| Formula | Symmetry | Case | Method | Remark | ΔE_sub [eV] |
|---|---|---|---|---|---|
| magnesium cadmium zinc oxide MgCd2Zn3O6 | Pm, monoclinic | indium substituting for cadmium (site 1 of 2), 1 in 4 | r2SCAN | - | -0.70 |
| ordered PbS0.5Te0.5 | Pmc2_1, orthorhombic | bismuth substituting for lead (6-fold site), 1 in 16 | LDA | doubtful: it includes the strain energy of another functional's geometry | 0.84 |
| CdSiP2 (cadmium silicon diphosphide) | I-42d, tetragonal | bromine substituting for phosphorus, 1 in 16 | LDA | doubtful: it includes the strain energy of another functional's geometry | 1.12 |
| platinum telluride PtTe | R-3m, rhombohedral | phosphorus substituting for tellurium, 1 in 26 | rVV10 | - | 0.21 |
| Pt3TeS4Se | - | phosphorus substituting for sulfur (site 1 of 2) in a sheet, 1 in 16 | r2SCAN+SOC | doubtful: it includes the strain energy of another functional's geometry | 1.06 |
| CaZnIn intermetallic | P31m, trigonal | nickel substituting for zinc, 1 in 9 | r2SCAN+rVV10 | - | 0.54 |
| HgCd4SeTe4 | I-4, tetragonal | phosphorus substituting for tellurium, 1 in 12 | HSE06 | doubtful: it includes the strain energy of another functional's geometry | 2.04 |
| V13W3 intermetallic | Amm2, orthorhombic | titanium substituting for tungsten (next to 12 V and 2 W), 1 in 6 | HSE06 | doubtful: it includes the strain energy of another functional's geometry | 0.50 |
| Ti3Cu2Al intermetallic | P4/mmm, tetragonal | platinum substituting for copper, 1 in 8 | MACE-MPA-0 (machine-learned potential) | - | -1.80 |
| BaHBr2 | P2/m, monoclinic | europium substituting for barium (10-fold site), 1 in 8 | PET-OMat-S+D3(BJ) (machine-learned potential) | - | 0.60 |
| RhBa3C3N3 | P6_3/m, hexagonal | aluminum substituting for carbon, 1 in 12 | HSE06 | doubtful: it includes the strain energy of another functional's geometry | 1.64 |
| trigonal InNa3Cl6 | - | bromine substituting for chlorine, 1 in 24 | PET-OMat-S (machine-learned potential) | - | 0.52 |
| ZrPS | C2/m, monoclinic | tellurium substituting for sulfur, 1 in 10 | r2SCAN | - | 2.14 |
| ZnCu2GeTe4 | I-4, tetragonal | scandium substituting for copper (site 2 of 2), 1 in 8 | PBEsol | - | -1.07 |
| TiTaCr4 intermetallic | F-43m, cubic | hafnium substituting for titanium, 1 in 4 | PBEsol | - | 0.14 |
| WAl5 intermetallic | P6_322, hexagonal | iron substituting for tungsten, 1 in 6 | r2SCAN | - | 1.20 |
| Ti2AgAl3 | R-3m | Sn substituting for Al, 1 in 12 | LDA | doubtful: it includes the strain energy of another functional's geometry | 0.69 |
| RhCo4Al5 intermetallic | P4/mmm, tetragonal | nickel substituting for rhodium, 1 in 4 | PBEsol | - | 0.91 |
| Ti5Ta intermetallic | P-62m, hexagonal | molybdenum substituting for tantalum, 1 in 6 | r2SCAN+SOC | doubtful: it includes the strain energy of another functional's geometry | 0.23 |
| Ga3Al2P2As3 | C2 | Sn substituting for Ga (next to 3 As and 1 P), 1 in 9 | HSE06 | doubtful: the cell isn't fully relaxed | 2.03 |
| eulytine (bismuth orthosilicate) | - | vanadium substituting for silicon, 1 in 6 | r2SCAN | - | 1.67 |
| CsC2O2 | C2/m, monoclinic | boron substituting for carbon, 1 in 16 | LDA | doubtful: it includes the strain energy of another functional's geometry | -0.42 |
| yttrium molybdenum oxide Y2Mo2O7 | I4_1/amd, tetragonal | carbon substituting for oxygen (next to 4 Y), 1 in 28 | HSE06 | doubtful: it includes the strain energy of another functional's geometry | 8.97 |
| InGaPSb | P3m1 | Sn substituting for P, 1 in 9 | BLYP | doubtful: it includes the strain energy of another functional's geometry | 1.19 |